We ran r2SCAN on a neutral V_C center in C₂CoLa (Cc) (4a site (0.48, 0.08, 0.92), C-rich conditions) and found that its formation energy before geometry optimization is 2.40 eV and its Δμ_tot is 0.0 μB.
When a (001)-oriented surface of samarium tribromide (SmBr₃) (Cmcm) (outermost layer Br, subsurface SmBr) is calculated with r2SCAN+rVV10, the outward relaxation of surface Br atoms relative to the slab center is 0.09 Å.
We ran r2SCAN on a (110)-oriented MoWZr surface (Imma) (outermost layer half a plane of WMo, subsurface Zr) and found that its vacuum work function is 3.83 eV.
When a (101)-oriented Ag₂GdSi₂ surface (I4/mmm) (outermost layer half a plane of Gd, subsurface Ag) is calculated with r2SCAN, the surface energy per unit area is 1.36 J/m^2.
We ran r2SCAN on the (100) surface of β-PtO2 (Pnnm) (ending in O over Pt) and found that its surface energy per unit area is 1.99 J/m^2.
We ran r2SCAN with HSE06 band edges on an Al_Sn center in O₂₀Sn₉Ti (C2/m) (Wyckoff position 2c at (0, 0, 0.5)) (remark: further charges may be stable) and found that its zero-phonon transition energy for electron capture by the q = 0 defect is 2.37 eV, its Franck–Condon shift for electron capture at charge 0 is 1.30 eV, its mean phonon energy ħω for electron capture at q = 0 is 55 meV, its lower bound on the Huang–Rhys factor S for electron capture in charge state 0 is 23.7, its configuration-coordinate crossing-point barrier for electron capture by the 0 charge state is 0.22 eV and its E_em (radiative e⁻ capture, initial charge 0) is 1.06 eV.
We ran r2SCAN+rVV10 with HSE06 band edges on a Cl_S center in diantimony trisulfide (Sb₂S₃) (P1̄) (Wyckoff 2i, x = 0.06, y = 0.09, z = 0.38, growth conditions giving the defect its lowest formation energy) (remark: further charges may be stable) and found that its ΔE_f(q = +1) with the Fermi energy at the VBM is -0.43 eV, its ΔE_f(q = 0) with the Fermi energy at the VBM is 1.17 eV and its ΔE_f(q = -1) with the Fermi energy at the VBM is 2.63 eV.
When a (001)-oriented Br₅KPb₂ surface (I4/mcm) (outermost layer half a plane of K, subsurface 2 Br, from the bulk band edges) is calculated with HSE06, the ionisation energy is 6.12 eV.
We ran r2SCAN+rVV10 on a (100)-oriented Mg(ClO₄)₂·2H₂O surface (C2/m) (outermost layer O, subsurface O and 2 H) and found that its surface energy per unit area is 0.13 J/m^2.
We ran r2SCAN+U on a random solid solution of LuNi₀.₈₇₅V₀.₁₂₅O₃ (Pnma) and found that its mean abs. μ_spin in Ni spheres is 1.28 μB and its mean abs. μ_spin in V spheres is 0.10 μB.
We ran r2SCAN on the (101) surface of Zr2Ni2InSb (I-42d) (ending in half a plane of Ni over ZrSb, from the bulk band edges) and found that its electron affinity χ is 3.67 eV.
When a Mgᵢ center in 2H-tungsten(IV) selenide is calculated with r2SCAN+rVV10 with HSE06 band edges (remark: further charges may be stable), the number of unpaired electrons per defect of charge +2 is 0.00, the number of unpaired electrons per defect of charge +1 is 1 and the number of unpaired electrons per defect of charge 0 is 0.00.
When a random solid solution of Sn₀.₂₅Hf₀.₇₅O₂ (P2₁/c) is calculated with r2SCAN, the ΔE_mix is 34.9 meV atom⁻¹, the interaction parameter Ω is 0.559 eV per shared site, the density ρ is 9.31 g/cm3 and the excess volume over the linear Vegard interpolation between end members is -0.2 %.
When the (V_Ga + Si_As) complex in gallium monoarsenide (GaAs) is calculated with HSE06 (remark: Si_As–v_Ga can rearrange into a lower defect; shallow levels aren't counted), the min. stable charge state is -3 e.
When a (010)-oriented C₆H₁₂Cl₂GeSe₂ surface (Cmc2₁) (outermost layer H, subsurface GeCSe₂) is calculated with r2SCAN+rVV10, the outward relaxation of surface H atoms relative to the slab center is -0.06 Å.
When a (001)-oriented Co₂CuIrZr₈ surface (C222) (outermost layer 2 Zr, subsurface Zr and, on the other side, outermost layer Zr, subsurface CoCu) is calculated with r2SCAN, the surface energy γ̄ (mean of top and bottom surfaces) is 1.80 J/m^2 and the half the trace of the mean surface stress tensor (tensile positive) is 0.8 N/m.
When a random solid solution of Rh₀.₇₄₆Ir₀.₂₅₄ (Fm3̄m) is calculated with r2SCAN, the average Ir–Ir nearest-neighbor distance is 2.69 Å, the ⟨d_NN(Ir–Rh)⟩ is 2.69 Å and the average Rh–Rh nearest-neighbor distance is 2.70 Å.
When a (110)-oriented CuInS₄Si surface (I4̄) (outermost layer S, subsurface Si and, on the other side, outermost layer S, subsurface CuIn) is calculated with r2SCAN, the surface energy γ̄ (mean of top and bottom surfaces) is 0.58 J/m^2, the position of filled surface states above the valence band edge is 0.24 eV, the E_CBM − E_SS (lowest unoccupied surface state) is 0.12 eV and the half the trace of the mean surface stress tensor (tensile positive) is 0.4 N/m.
When a V_Dy center in DyPS₄ (I4₁/acd) (8a (0, 0.25, 0.38)) is calculated with r2SCAN with HSE06 band edges (remark: further charges may be stable), the number of unpaired electrons outside 4f shells in charge state +1 is 0.00, the number of unpaired electrons outside 4f shells in charge state -1 is 0.00, the number of unpaired electrons outside 4f shells in charge state -2 is 1 and the number of unpaired electrons outside 4f shells in charge state -3 is 0.00.
We ran r2SCAN with HSE06 band edges on a Mg_Al center in Al₂Cu₂Se₃Te (C2) (at the defect's most favorable μ limit) and found that its ΔH_f (E_F = E_VBM + E_g/2) is 0.36 eV.
We ran r2SCAN on a (001)-oriented LaZn₄ surface (Cmcm) (outermost layer half a plane of Zn, subsurface LaZn₂) and found that its outward relaxation of surface Zn atoms relative to the slab center is -0.29 Å.
We ran r2SCAN on a random solid solution of Ca₀.₇₅Ba₀.₂₅Al₄ (I4/mmm) and found that its enthalpy of formation is -0.23 eV per atom.
When a (11̄2)-oriented Ge₄SSe₃ surface (P1̄) (outermost layer SeS, subsurface 2 Se and 4 Ge, from the bulk band edges) is calculated with HSE06, the electron affinity χ is 4.01 eV.
When the (V_Hf + Ti_Hf) complex in monoclinic hafnium(IV) oxide (P2₁/c) is calculated with r2SCAN (remark: some electrons of Ti_Hf–v_Hf(-5) may be the host's own; Ti_Hf–v_Hf(-5) may not be converged; Ti_Hf–v_Hf can rearrange into a lower defect; v_Hf(-4) may not be converged), the binding energy (Ti_Hf (q = -1) + V_Hf (q = -4) ⇌ (Ti_Hf-V_Hf) (q = -5), positive if bound) is -0.48 eV.
We ran DD-RSH-CAM on O vacancy in YAlTeO6 (P-31c) (remark: further charges may be stable) and found that its ε(+1/+2) − E_v is 3.54 eV, its E_c − ε(+1/+2) is 3.98 eV, its ε(0/+1) − E_v is 3.72 eV and its E_c − ε(0/+1) is 3.79 eV.
When a (210)-oriented rock-salt lead monotelluride surface (Fm3̄m) (outermost layer PbTe, subsurface PbTe, from the bulk band edges) is calculated with r2SCAN+rVV10, the electron affinity χ is 3.75 eV. In the lab, PbTe (cubic, Fm-3m) shows an electron affinity of 4.6 eV (298 K).
When a (010)-oriented Ga₂SrTe₄ surface (Cccm) (outermost layer half a plane of Sr, subsurface Te) is calculated with r2SCAN+rVV10, the surface energy per unit area is 0.46 J/m^2.
When a Rh_Sb center in Ba₄O₈RhSb (Cmmm) is calculated with HSE06 (remark: further charges may be stable), the ε(-1/0) − E_v is 0.47 eV, the E_c − ε(-1/0) is 1.37 eV, the ε(-2/-1) − E_v is 0.99 eV and the E_c − ε(-2/-1) is 0.85 eV.
We ran r2SCAN on a (110)-oriented MgP₄Si₂Zn surface (I4̄) (outermost layer P, subsurface MgSi, from the bulk band edges) and found that its electron affinity χ is 3.79 eV.
We ran HSE06 on a (2̄21)-oriented Mg₄N₄Ti surface (P1̄) (outermost layer MgN (out of Mg4N4Ti), subsurface Mg3TiN3 (out of Mg4N4Ti) and Mg4N4Ti, from the bulk band edges) and found that its electron affinity χ is 2.33 eV.
When the (Hf_Zr + Cl_O) complex in monoclinic zirconium(IV) oxide is calculated with HSE06, the M_tot (q = +1) is 0 μB, the M_tot (q = 0) is 1 μB and the M_tot (q = -1) is 0 μB.
When a Mg_Sc center in InS₂Sc (R3̄m) is calculated with r2SCAN with HSE06 band edges, the ε(-1/0) − E_v is 0.00 eV and the E_c − ε(-1/0) is 0.83 eV.